crystal  symmetry  system  theory  remark  ΔE$_f$ [eV]
tetragonal sodium borohydride  P4$_2$/nmc  neutral sodium vacancy defect ($\mathrm{Vac_{Na}}$), 24-atom host supercell, chemical potentials taken from the elemental phases  AM05  doubtful: it includes the strain energy of another functional's geometry  4.19